Calculated properties

crystal; symmetry; theory; remark; result
Y5GeSe4; Immm; r²SCAN; -; "second-order elastic constant C11 138 GPa; second-order elastic constant C12 23.7 GPa; second-order elastic constant C13 74.4 GPa; second-order elastic constant C22 201 GPa; second-order elastic constant C23 23.0 GPa; second-order elastic constant C33 134 GPa"
BiOS; I4/mmm; r²SCAN+rVV10; elastically unstable; "second-order elastic constant C11 155 GPa; second-order elastic constant C12 89.4 GPa; second-order elastic constant C13 41.5 GPa; second-order elastic constant C33 124 GPa; second-order elastic constant C44 -3.7 GPa; second-order elastic constant C66 73.7 GPa"
V2SiO7; P63/m; r²SCAN; -; "second-order elastic constant C11 91.8 GPa; second-order elastic constant C12 -21.6 GPa; second-order elastic constant C13 27.8 GPa; second-order elastic constant C33 178 GPa; second-order elastic constant C44 23.0 GPa"
Ba3Au2Al2; Immm; r²SCAN; -; "second-order elastic constant C44 15.1 GPa; second-order elastic constant C55 4.3 GPa; second-order elastic constant C66 9.8 GPa"
Ta5Mo; C2/m; r²SCAN; -; "second-order elastic constant C11 307 GPa; second-order elastic constant C12 174 GPa; second-order elastic constant C13 159 GPa; second-order elastic constant C22 311 GPa; second-order elastic constant C23 159 GPa; second-order elastic constant C33 304 GPa"
Ba2CuAu3; Fmmm; r²SCAN; -; "second-order elastic constant C11 56.4 GPa; second-order elastic constant C12 33.3 GPa; second-order elastic constant C13 33.2 GPa; second-order elastic constant C22 88.9 GPa; second-order elastic constant C23 53.7 GPa; second-order elastic constant C33 90.2 GPa"
LaCu3Zn2; Cmmm; r²SCAN; -; "second-order elastic constant C11 137 GPa; second-order elastic constant C12 66.6 GPa; second-order elastic constant C13 74.6 GPa; second-order elastic constant C22 138 GPa; second-order elastic constant C23 87.1 GPa; second-order elastic constant C33 143 GPa"
PON; I212121; r²SCAN; -; "second-order elastic constant C11 135 GPa; second-order elastic constant C12 -33.2 GPa; second-order elastic constant C13 52.5 GPa; second-order elastic constant C22 146 GPa; second-order elastic constant C23 39.6 GPa; second-order elastic constant C33 162 GPa"
MgZr4C3; R-3m; r²SCAN; -; "second-order elastic constant C11 319 GPa; second-order elastic constant C12 68.3 GPa; second-order elastic constant C13 43.7 GPa; second-order elastic constant C33 199 GPa; second-order elastic constant C44 54.9 GPa; second-order elastic constant C14 -25.0 GPa"
Y4Sb3S; Cmmm; r²SCAN+rVV10; -; "second-order elastic constant C11 129 GPa; second-order elastic constant C12 20.3 GPa; second-order elastic constant C13 63.5 GPa; second-order elastic constant C22 172 GPa; second-order elastic constant C23 22.7 GPa; second-order elastic constant C33 126 GPa"
Cr2VS4; Cm; r²SCAN; -; "second-order elastic constant C11 144 GPa; second-order elastic constant C12 44.5 GPa; second-order elastic constant C13 42.2 GPa; second-order elastic constant C22 154 GPa; second-order elastic constant C23 55.9 GPa; second-order elastic constant C33 161 GPa"
Ca3Zr2NbN6; C2/m; r²SCAN; -; "second-order elastic constant C11 394 GPa; second-order elastic constant C12 93.3 GPa; second-order elastic constant C13 81.6 GPa; second-order elastic constant C22 396 GPa; second-order elastic constant C23 82.5 GPa; second-order elastic constant C33 363 GPa"
Ho2(C2O4)(HPO3)2·4H2O; P-1; r²SCAN; -; "second-order elastic constant C44 21.5 GPa; second-order elastic constant C55 17.9 GPa; second-order elastic constant C66 30.5 GPa; second-order elastic constant C14 -0.5 GPa; second-order elastic constant C15 6.2 GPa; second-order elastic constant C16 -8.6 GPa"
YAgZnAl; F-43m; r²SCAN; -; "second-order elastic constant C11 119 GPa; second-order elastic constant C12 72.8 GPa; second-order elastic constant C44 38.1 GPa"
La2Pd6Sb3; P-62m; r²SCAN; -; "second-order elastic constant C11 138 GPa; second-order elastic constant C12 92.0 GPa; second-order elastic constant C13 71.6 GPa; second-order elastic constant C33 139 GPa; second-order elastic constant C44 29.3 GPa"
ZnC2O4·4H2O; P3121; r²SCAN+rVV10; -; "second-order elastic constant C11 32.4 GPa; second-order elastic constant C12 18.4 GPa; second-order elastic constant C13 14.5 GPa; second-order elastic constant C33 24.9 GPa; second-order elastic constant C44 3.9 GPa; second-order elastic constant C14 1.3 GPa"
D023-ZrGa3; -; r²SCAN; -; "second-order elastic constant C11 208 GPa; second-order elastic constant C12 69.1 GPa; second-order elastic constant C13 51.4 GPa; second-order elastic constant C33 208 GPa; second-order elastic constant C44 71.1 GPa; second-order elastic constant C66 90.7 GPa"
Zn3Mn2Ta4O16; P1; r²SCAN+U; -; "second-order elastic constant C45 10.1 GPa; second-order elastic constant C46 -3.2 GPa; second-order elastic constant C56 2.0 GPa"
As2S3; Pnma; r²SCAN+rVV10; -; "second-order elastic constant C11 27.8 GPa; second-order elastic constant C12 14.7 GPa; second-order elastic constant C13 15.3 GPa; second-order elastic constant C22 119 GPa; second-order elastic constant C23 22.6 GPa; second-order elastic constant C33 32.8 GPa"
Ba3WO6; P-1; r²SCAN; -; "second-order elastic constant C11 133 GPa; second-order elastic constant C12 62.5 GPa; second-order elastic constant C13 75.9 GPa; second-order elastic constant C22 109 GPa; second-order elastic constant C23 55.8 GPa; second-order elastic constant C33 148 GPa"
SrCaCu2O4; Amm2; r²SCAN; -; "second-order elastic constant C44 8.4 GPa; second-order elastic constant C55 92.8 GPa; second-order elastic constant C66 32.5 GPa"
BaCd2; Imma; r²SCAN; -; "second-order elastic constant C44 4.6 GPa; second-order elastic constant C55 7.4 GPa; second-order elastic constant C66 3.5 GPa"
HfCoAs; Pnma; r²SCAN; -; "second-order elastic constant C44 102 GPa; second-order elastic constant C55 111 GPa; second-order elastic constant C66 123 GPa"
SrLaGa; Pnma; r²SCAN; -; "second-order elastic constant C11 30.9 GPa; second-order elastic constant C12 18.5 GPa; second-order elastic constant C13 27.0 GPa; second-order elastic constant C22 59.0 GPa; second-order elastic constant C23 33.3 GPa; second-order elastic constant C33 54.1 GPa"
Y4MgZn2Al; R-3m; r²SCAN; -; "second-order elastic constant C11 118 GPa; second-order elastic constant C12 35.8 GPa; second-order elastic constant C13 22.2 GPa; second-order elastic constant C33 126 GPa; second-order elastic constant C44 29.7 GPa; second-order elastic constant C14 -13.9 GPa"
La3MgZn2; P4/mmm; r²SCAN; -; "second-order elastic constant C11 60.7 GPa; second-order elastic constant C12 37.6 GPa; second-order elastic constant C13 34.2 GPa; second-order elastic constant C33 52.4 GPa; second-order elastic constant C44 35.1 GPa; second-order elastic constant C66 34.9 GPa"
ThPtGa; P-62m; r²SCAN; -; "second-order elastic constant C11 180 GPa; second-order elastic constant C12 75.3 GPa; second-order elastic constant C13 116 GPa; second-order elastic constant C33 216 GPa; second-order elastic constant C44 54.7 GPa"
C24H22K2O12P4; P-1; r²SCAN+rVV10; -; "second-order elastic constant C45 2.6 GPa; second-order elastic constant C46 -0.2 GPa; second-order elastic constant C56 -0.7 GPa"
Sc6BiSb2As3; C2/m; r²SCAN; -; second-order elastic constant C46 -10.0 GPa
Ta6VFe; I4/mmm; r²SCAN; -; "second-order elastic constant C11 266 GPa; second-order elastic constant C12 134 GPa; second-order elastic constant C13 152 GPa; second-order elastic constant C33 272 GPa; second-order elastic constant C44 73.2 GPa; second-order elastic constant C66 61.9 GPa"
Ca2RhRuO6; P21/c; r²SCAN; -; "second-order elastic constant C44 87.6 GPa; second-order elastic constant C55 64.0 GPa; second-order elastic constant C66 113 GPa; second-order elastic constant C15 -2.0 GPa; second-order elastic constant C25 -6.2 GPa; second-order elastic constant C35 15.0 GPa"
Sc3AsTe; P21/m; r²SCAN; -; "second-order elastic constant C11 120 GPa; second-order elastic constant C12 61.2 GPa; second-order elastic constant C13 50.3 GPa; second-order elastic constant C22 129 GPa; second-order elastic constant C23 45.7 GPa; second-order elastic constant C33 112 GPa"